r²SCAN with HSE06 band edges run on ferroelectric orthorhombic ZrO₂, platinum substituting for zirconium (remark: spin-orbit coupling matters here, and is left out; less sure for a partly filled d or f shell; a charge may not be stable; the host's gap may be too narrow) finished: transition level ε(0/−) measured from the VBM = 2.85 eV, transition level ε(0/−) measured down from the CBM = 2.65 eV, transition level ε(−/2−) measured from the VBM = 3.04 eV, transition level ε(−/2−) measured down from the CBM = 2.45 eV
dielectric-dependent range-separated hybrid r²SCAN run on an adatom of W on free-standing monolayer 2H-MoTe2 (remark: the same atoms are lower as another defect; such values missed their lab check) finished: transition level ε(+/0) measured from the VBM = 0.60 eV, transition level ε(+/0) measured down from the CBM = 1.30 eV, (+1/0) charge transition level relative to the vacuum level = -4.80 eV